DFT results

Task: estimate the ωB97M-V//ωB97X-D3(BJ) result for gaseous ZnMe(NC4H8) (name: methyl(pyrrolidino)zinc) (remark: the ion is at best metastable).
Answer: Zn 4s share of the extra electron's orbital in the relaxed anion 40 %, C 2p share of the extra electron's orbital in the relaxed anion 9 %, C 2s share of the extra electron's orbital in the relaxed anion 5 %, share of the extra electron's orbital in the relaxed anion that lies outside the free atoms' occupied shells 38 % and root-mean-square radius of the extra electron's orbital in the relaxed anion 2.5 Å

Task: estimate the ωB97M-V//ωB97X-D3(BJ) result for gaseous Zn(NMe2)2 (name: bis(dimethylamido)zinc) (remark: the ion is at best metastable).
Answer: Zn 4s share of the extra electron's orbital in the relaxed anion 46 %, N 2p share of the extra electron's orbital in the relaxed anion 14 %, N 2s share of the extra electron's orbital in the relaxed anion 6 %, share of the extra electron's orbital in the relaxed anion that lies outside the free atoms' occupied shells 28 % and root-mean-square radius of the extra electron's orbital in the relaxed anion 2.3 Å

Q: What does ωB97M-V//ωB97X-D3(BJ) give for gaseous ZnMe(tBu) (name: (tert-butyl)(methyl)zinc) (remark: more diffuse functions might bind the anion more; the ion is at best metastable)?
A: The Zn 4s share of the extra electron's orbital in the relaxed anion is 30 %, the C 2p share of the extra electron's orbital in the relaxed anion is 12 %, the C 2s share of the extra electron's orbital in the relaxed anion is 6 %, the share of the extra electron's orbital in the relaxed anion that lies outside the free atoms' occupied shells is 48 % and the root-mean-square radius of the extra electron's orbital in the relaxed anion is 3.0 Å.

Q: What does ωB97M-V//ωB97X-D3(BJ) give for gaseous Zn(NH2)2 (name: diamidozinc) (remark: the ion is at best metastable)?
A: The Zn 4s share of the extra electron's orbital in the relaxed anion is 39 %, the N 2p share of the extra electron's orbital in the relaxed anion is 13 %, the N 2s share of the extra electron's orbital in the relaxed anion is 5 %, the share of the extra electron's orbital in the relaxed anion that lies outside the free atoms' occupied shells is 40 % and the root-mean-square radius of the extra electron's orbital in the relaxed anion is 2.8 Å.